First-principles data

Compound & Space group & Case & Functional & Remark & Result \\
\hline
ordered Li$_{2}$BeSn$_{0.5}$Ge$_{0.5}$ & #115 & - & r2SCAN & - & volume 13 Å³ per atom \\
CaSnF$_{6}$ & #225 & In$_{Sn}$, 1 out of 4 & vdW-DF & - & net spin moment of the cell 1 μB; largest spin moment on one atom 0.134 μB \\
SrTiIr & #129 & Zr$_{Ti}$, 1 out of 8 & LDA & - & density of states within about 0.4 eV of the Fermi level 0.909 states/eV per atom \\
Ru$_{5}$Rh & #12 & (100)-oriented surface, 14.1 Å thick & MACE-MPA-0 (machine-learned potential) & - & surface energy 2.9 J/m² \\
TiAg2Al9 & P4/mmm & Au substituting for Ag, 1 in 8 & HSE06 & - & density of states within about 0.4 eV of the Fermi level 0.329 states/eV per atom \\
ordered Mg$_{0.25}$Cd$_{0.75}$Se$_{0.5}$Te$_{0.5}$ & #156 & Cl$_{Se}$ (site 1 of 4), 1 out of 12 & HSE06 & - & theoretical gap between filled and empty levels 0.000 eV \\
La$_{2}$PtAl & #160 & (11$\bar{2}$0)-oriented surface, 11.3 Å thick & HSE06 & - & work function 3.2 eV \\
MgLa$_{2}$GeO$_{6}$ & #148 & Mo$_{Mg}$, 1 out of 4 & r²SCAN+rVV10 & - & net spin moment of the cell 2 μB; largest spin moment on one atom 1.245 μB \\
Cs$_{2}$NaAs & #194 & - & MACE-MPA-0 (machine-learned potential) & doubtful: it relaxed to a cell whose proportions differ from the given one's by over 8% & energy of formation -0.3 eV per atom \\
stibnite Sb2S3 & Pnma & As substituting for S (2-fold site), 1 in 24 & PET-OMat-S (machine-learned potential) & doubtful: it includes the strain energy of another functional's geometry & substitution energy 1.3 eV \\
Hf$_{2}$Zn$_{2}$Ga & #65 & (100)-oriented surface, 10.5 Å thick & optB88-vdW & - & theoretical band gap 0.0 eV \\
HgZn5Se3Te3 & P3m1 & S substituting for Se (site 2 of 3), 1 in 12 & PET-MAD-S 1.6 (machine-learned potential) & - & substitution energy -0.1 eV \\
BiAsSe & Pnma & Te substituting for As, 1 in 8 & optB86b-vdW & doubtful: it includes the strain energy of another functional's geometry & substitution energy 0.0 eV \\
Bi3Sb3S2Te7 & P1 & I substituting for Te (site 1 of 7), 1 in 14 & rVV10 & - & lattice constant a 4.455 Å; lattice constant b 10.41 Å; lattice constant c 11.39 Å; mean distance from the doped site to its 6 nearest neighbours 3.416 Å; change in volume per atom 1.598 % \\
Mg15Sc & P-6m2 & neutral Mg vacancy (site 5 of 5), 48-atom cell & HSE06 & - & density of states within about 0.4 eV of the Fermi level 0.400 states/eV per atom \\
Sc$_{7}$Ge$_{2}$Te$_{2}$ & #44 & (010)-oriented surface, 6.9 Å thick & HSE06 & doubtful: it includes the strain energy of another functional's geometry & surface energy 1.5 J/m² \\
CaSb & P63/mmc & (10-10) surface, 12.3 Å film & r²SCAN+SOC & doubtful & work function 3.1 eV \\
Cs2HgBr & Cmcm & (001) surface, 7.7 Å film & HSE06 & doubtful & density of states within about 0.2 eV of the Fermi level 0.302 states/eV per atom \\
ordered Hf$_{0.75}$Ti$_{0.25}$O$_{2}$ & #71 & - & r2SCAN & - & elastic Debye temperature 528.8 K \\
Mn$_{4}$GeS$_{8}$ & - & (001) film, thickness t ≈ 14 Å (ordered-cell indices) & optB88-vdW & - & work function 5.0 eV \\
Pd$_{2}$MgAl & #123 & - & LAK & - & volume 15 Å³ per atom \\
SmCo2Ge2 & #139 & (101) surface, t_film = 7.3 Å & PBEsol+DMFT & - & largest lasting moment of a d shell in the paramagnet 0.248 μB; largest instantaneous moment of a d shell 1.416 μB; mass enhancement of the quasiparticles 1.303 \\
ZrCrGe & #189 & (10$\bar{1}$0)-oriented surface, 17.5 Å thick & PET-OMat-S (machine-learned potential) & - & surface energy 2.0 J/m² \\
WMoSi2 & P4mm & (110) surface, 6.7 Å film & optB86b-vdW & - & work function 4.7 eV \\